1. clean RuAl(110), surface Ru atom (bonded to 6 Al and 4 Ru, and to Cl of the adsorbate; 0.1 Å above the adsorbate-free surface's top heavy atom; one of 2 alike) beside intact adsorbed SiCl4, θ = 1.00 nm⁻²: r2SCAN ΔSCF on r2SCAN+rVV10 geometries (remark: its lab check passed, but had no case like this; at best metastable, as a reacted form is lower) core-level Ru 3d5/2 binding-energy shift (relative to the substrate's own line) -0.01 eV, initial-state part of the Ru 3d5/2 shift (relative to the substrate's own line) 0.10 eV, final-state (screening) part of the Ru 3d5/2 shift (relative to the substrate's own line) -0.11 eV